With r2SCAN ΔSCF on r2SCAN+rVV10 geometries, we obtain for a surface O atom (bonded to 3 Y; 0.3 Å below the surface's top heavy atom; one of 12 alike) of Y2O3(111) (bixbyite, clean surface) (remark: its lab check passed, but had no case like this) an O 1s binding energy (referenced to the vacuum level, calibrated to one measured line) of 533.09 eV, an oxygen 1s core-electron binding energy shift (ΔCEBE) from the same level in the substrate of -0.72 eV, an initial-state term of ΔEB(O 1s) relative to the substrate line of -0.86 eV and a screening component of the substrate-referenced oxygen 1s binding-energy shift of 0.14 eV.

Calculations on the pre-reactive complex for gas-phase ligand exchange between CuCl and SiH(CH3)3 to form CuH and SiCl(CH3)3 (multiplicity = 1) with r2SCAN-D4//ωB97X-D3(BJ) (remark: not checked against measurements) yield a relative enthalpy at 298 K (vs. separated reactants) of -143.1 kJ/mol.

With r2SCAN (VASP), we obtain for substitutional Zn on the Ga sublattice at an anti-phase boundary on (110) in GaAs (F-43m, #216) (with an in-plane translation away from the ideal structure, q = -1) a Q_Bader(Zn), site nearest the fault plane of 0.4 e, a d_min(Zn–Ga) at the site closest to the fault plane of 2.362 angstrom, an off-center displacement of Zn at the site closest to the fault plane of 0.06 angstrom, a Bader charge of Zn far from the fault of 0.5 e, a distance from Zn to its nearest As neighbor in the bulk-like region far from the fault of 2.432 angstrom and an off-center displacement of Zn far from the fault of 0.01 angstrom.

Calculations on the Cr_In defect in bixbyite In2O3 (Ia-3, #206) (In site with 6 O ligands, mean bond length 2.19 Å, net spin moment 2 μB when the charge is +1 and 3 μB when it is 0, metastable geometry at charge 0) with HSE06 + one-dimensional multiphonon theory (remark: the host also self-traps holes; such values missed their lab check badly, and real capture can be far faster) yield a σp(T = 300 K) for direct multiphonon capture of a hole at a defect of charge 0 of 4.3e-16 cm², a σp(T = 150 K) for direct multiphonon capture of a hole at a defect of charge 0 of 4e-16 cm², a σp(T = 450 K) for direct multiphonon capture of a hole at a defect of charge 0 of 5e-16 cm², a nonradiative hole capture coefficient at 300 K, direct multiphonon emission, for a centre initially in charge state 0 of 2.2e-09 cm³/s and an Ea(σp) near 300 K, q = 0 before capture of 0.01 eV.

Calculations on the Au_Al defect in wurtzite AlN (P63mc, #186) with r2SCAN yield a gold Bader net charge at a total defect charge of +2 of 0.81 e, a gold Bader net charge at a total defect charge of +1 of 0.67 e, a gold Bader net charge at a total defect charge of 0 of 0.51 e, a gold Bader net charge at a total defect charge of -1 of 0.32 e and a gold Bader net charge at a total defect charge of -2 of 0.02 e.

With transition-state theory on optB88-vdW//r2SCAN+rVV10, we obtain for the reaction Ru(dmbd)(CO)2* + H2 → Ru(dmbd)(CO)(H2)* + CO (with the co-reactant's H-H bond parted) on OH-terminated amorphous Al2O3 (7.2 groups/nm²) bearing Ru(dmbd)(CO)2* formed from Ru(dmbd)(CO)3 by CO elimination (at a gas pressure of 10 Pa, in a 1.11 nm² simulation cell) (remark: not checked against measurements; one patch of a glass that a learned potential made; the slab has a lower form; with estimated vibrations) a log10(k/s⁻¹) from the adsorbed state at 250 °C of -6.4.

With LAK on r2SCAN geometries, we obtain for the 98 O atoms in a-In–Ga–Zn–O with cation ratio In:Ga:Zn = 2:2:1 (defect-free quenched configuration #6) (remark: such values missed their lab check; a learned potential made the glass) an avg. ¹⁷O QCC magnitude (C_Q, all sites) of 3.83 MHz, a mean oxygen-17 quadrupolar coupling magnitude C_Q for the 60 atoms with 3 metal nearest neighbours of 4.37 MHz and a mean oxygen-17 quadrupolar coupling magnitude C_Q for the 38 atoms with 4 metal nearest neighbours of 2.99 MHz.

Calculations on an O atom (bonded to 2 Ga and 1 Zn at 1.82 to 1.98 Å) in a-In–Ga–Zn–O with cation ratio In:Ga:Zn = 2:1:2 (defect-free quenched configuration #2) with LAK on r2SCAN geometries (remark: such values missed their lab check; a learned potential made the glass) yield a C_Q(¹⁷O) of 4.50 MHz.

Calculations on the gas-phase dissociation ScCl2(SH) → ScCl(SH) + Cl with r2SCAN-D4//ωB97X-D3(BJ) (remark: not checked against measurements) yield a BDE(0 K) of 5.28 eV.

Calculations on gaseous ReMe4 (name: tetramethylrhenium) with binary-encounter-Bethe (BEB) theory on Hartree-Fock orbitals with an ωB97M-V threshold (remark: not checked against measurements; Hartree-Fock's electronic state may differ from DFT's) yield an electron-impact TICS at 8 eV of 0.243 Å², an electron-impact TICS at 10 eV of 0.599 Å², an electron-impact TICS at 12 eV of 1.17 Å², an electron-impact TICS at 15 eV of 2.89 Å², an electron-impact TICS at 20 eV of 7.24 Å² and an electron-impact TICS at 30 eV of 13.0 Å².

Calculations on the Ge_i defect in diamond cubic Si (spin magnetic moments of 0 and 1 μB in charge states +2 and +1, respectively) with HISS (remark: one charge is never the lowest (negative U); from an extrapolated curve; such barriers missed their lab check, and real ones can be far lower) yield a classical thermal barrier for electron capture from the 1D configuration-coordinate model, starting charge state +2 of 0.14 eV, a ΔEb for e⁻ capture (Marcus), initial charge state +2 of 0.03 eV and a Marcus-theory energy barrier to hole capture, initial charge +1 of 0.57 eV.

Calculations on the Na_i defect in zircon-type HfSiO4 (at the energy minimum of the migration path) with PBEsol (remark: not checked against measurements) yield a minimum principal component of the elastic dipole tensor, charge state +1, Fermi level at the valence band maximum (positive for expansion) of 3.4 eV, a middle of the three eigenvalues of the elastic dipole P, charge state q = +1, Fermi level pinned at the VBM, P > 0 for expansion of 10.2 eV and a P_max(q = +1, EF = E_VBM), largest eigenvalue of the elastic dipole tensor (positive = expansion) of 16.5 eV.

With B3LYP-D4/C-PCM, we obtain for the cleavage of the Si–Si bond in the Si cluster model SiH2(OH)-SiH2SiH3 by HF in water (3 additional explicit water molecules, 1 M etchant, associative mechanism) (remark: this method missed its lab check) a G(top) − G(bottom) at 25 °C for the two points that set the ωB97M-V barrier of 94.9 kJ/mol.

Calculations on HfSi (Pnma, #62) (at stoichiometry) with RPBE + transition-state theory with r2SCAN vibrations (remark: the same calculation in r2SCAN missed its lab check on diffusion in compounds; a lower path may exist) yield an Arrhenius activation energy of the a-axis net-transport diffusion coefficient (not the tracer one) of Hf at 300 °C of 5.51 eV, a base-10 logarithm of the net-transport diffusion coefficient of hafnium along [100], as distinct from its tracer value, in cm²/s at 100 °C of -74.2, a base-10 logarithm of the net-transport diffusion coefficient of hafnium along [100], as distinct from its tracer value, in cm²/s at 300 °C of -48.2 and a base-10 logarithm of the net-transport diffusion coefficient of hafnium along [100], as distinct from its tracer value, in cm²/s at 400 °C of -41.0.

Calculations on a Ga atom (bonded to 4 O; 2.30 Å from the defect) at interstitial H (charge -1; as a hydroxyl; nearest metals Ga at 2.3 Å, Zn at 2.4 Å, Ga at 2.5 Å, Ga at 2.6 Å and Ga at 2.7 Å) in amorphous Ga-Zn oxide (Ga:Zn = 5:1) with HSE06 on r2SCAN geometries (remark: such values missed their lab check; a learned potential made the glass; metals trap two of the electrons, and in HSE06 such forms are almost never as stable as charge +1; includes a lasting rearrangement of the glass) yield a ⁷¹Ga QCC (C_Q) of 15.3 MHz.

Calculations on interstitial O in amorphous InGaZnO4 of low density (5.24 g/cm³) (at a site where it rests at charge 0 as a peroxide ion, with O bonded to In at 2.14 Å, In at 2.15 Å, and O bonded to Zn at 2.04 Å, In at 2.28 Å, Fermi level at the conduction band minimum, against ½O2) with HISS (remark: a learned potential made the glass; not checked against measurements, and a related check on crystals missed; a single hole may be bound too weakly; one site in one model) yield a ΔEf (charge -1) of -0.10 eV.

With PBEsol on rescaled r2SCAN geometries, we obtain for one F atom captured by the Al monovacancy in AlTi (P4/mmm, #123) (F in 4-fold Ti coordination) (remark: not checked against measurements; run without spin, though r2SCAN would give the crystal moments) an Eb of interstitial F to the vacancy (no ZPE, Eb > 0 for attraction) of 1.98 eV and an energy released when the vacancy captures an interstitial F atom (positive if exothermic, with r²SCAN zero-point correction) of 1.98 eV.

Calculations on H_i defect in amorphous In-Sn oxide, cation ratio In:Sn = 9:1 (153-atom supercell, sample 5, EF at the CBM, referenced to ½H2) with DD-PBE0 (remark: a learned potential made the glass; the activation energy is too high, to judge by measurements) yield an E_form,min + E_mig (long-range), charge +1 of -0.12 eV.

With r2SCAN+rVV10, we obtain for H2 adsorbed on a full inhibitor layer of pyridine (bound by pyridine → C5H4N* + ½ H2; 4.7 per nm²) on bare W(110) (1.48 nm² cell) (remark: this method missed its lab check on layers' densities and losses) an E_ads of the molecule (negative = bound) of -0.06 eV.

With a collision-limit estimate on ωB97M(2)//PBE0-D3(BJ), we obtain for the gas-phase reaction SnMe3(NEtMe) → SnMe3 + NEtMe (remark: not checked against measurements) an upper-bound log10 k(p→∞) at 200 °C, with k in s⁻¹ of -10.4, an upper-bound log10 k(p→∞) at 300 °C, with k in s⁻¹ of -5.1 and an upper-bound log10 k(p→∞) at 400 °C, with k in s⁻¹ of -1.5.

Calculations on InAs (F-43m) with 6.25% of the As atoms replaced by Te (1.1×10²¹ cm⁻³) (neutral dopants in a periodic supercell, lattice constants fixed at the undoped r2SCAN+rVV10 values, without SOC) with LAK on r2SCAN geometries (remark: the same calculation in HSE06 missed its lab check; the sampled k-points may miss some valleys) yield an increase in the absorption threshold energy on adding the same number of electrons to the undoped host in jellium of 1.411 eV, an optical effective mass of the undoped host with the same number of electrons added in a jellium background of 0.270 m₀ and a bare plasma frequency ωp of the dopant-free host with equally many electrons in jellium of 2.38 eV.

Calculations on the reaction O-H* + MoO2Cl2 → O-MoO2Cl* + HCl at a full inhibitor layer of butylphosphonic acid (bound by BuPO3H2 + OH* → PC4H10O3* + H2O; 3.4 per nm²), less one molecule per cell, on a-MoO3 with 4.1 OH/nm² (Mo native oxide model) (at a gas pressure of 10 Pa, in a 1.46 nm² simulation cell) with transition-state theory on r2SCAN+rVV10 (remark: not checked against measurements; from a constrained structure, not a true saddle; one patch of a glass that a learned potential made; the products lie above the transition state; the reference layer relaxed to a lower form; with estimated vibrations) yield a base-10 logarithm of the per-site net rate in s⁻¹ at 250 °C, assuming no competing reactions of 1.0, a base-10 logarithm of the per-site net rate in s⁻¹ at 400 °C, assuming no competing reactions of 0.5 and a base-10 logarithm of the per-site net rate in s⁻¹ at 550 °C, assuming no competing reactions of 0.3.

With r2SCAN+rVV10, we obtain for the etch step (*Ge)2(*GeH)GeF + H2O(g) → (*Ge)2GeF(OH) + *GeH2 (H2O breaking the Ge-Ge dimer bond) on Ge(100)-(2×1), with one H on each dimer atom (1.28 nm² cell) a ΔE_ZPE, adsorbed reactant to TS of -0.02 eV, a ΔZPE (separated reactants → TS) of 0.05 eV, a vibrational zero-point correction to ΔE_ads of the unreacted molecule of 0.07 eV and a ZPE correction to the reaction energy (separated reactants → product) of -0.02 eV.

Calculations on MoCl5 adsorbed on a full inhibitor layer of 2,2,6,6-tetramethyl-3,5-heptanedione (enol) (bound by Hthd + OH* → C11H19O2* + H2O; 1.4 per nm²), less one molecule per cell, on a-SiO2 (4.1 OH/nm²) (at a gas pressure of 10 Pa, in a 1.45 nm² simulation cell) with transition-state theory on HSE06-D3(BJ)//r2SCAN+rVV10 (remark: not checked against measurements; one patch of a glass that a learned potential made; the slab has a lower form; with estimated vibrations) yield a log10 θ_mol,eq (fractional, non-reactive) at 400 °C of -4.2.